compound, symmetry, functional, remark, mixing energy relative to SrIr2O6 and SrRh2O6 in the P-31m structure [meV/atom]
Ir1 O6 Rh1 Sr1, P312, PBEsol+SOC, doubtful: it includes the strain energy of another functional's geometry, -17.01